DFT results

PBEsol+D3 predicts that a nanosheet of In₃Sb₃Se₂STe₆ (remark: doubtful: it includes the strain energy of another functional's geometry) has an energy of mixing from InSbSeTe2 and InSbSTe2 as such sheets of -0.470 meV/atom.